- Cu4Gd2GeSi3 [P4/mmm]: r²SCAN+rVV10 (remark: the magnetic order is undecided) maximum local magnetic moment 7.09 μ_B, magnetization 0.00 T, magnitude of the spin polarisation of the Fermi-level density of states 0.0 %, FM stabilisation energy against the most favourable competing order -5 meV per magnetic atom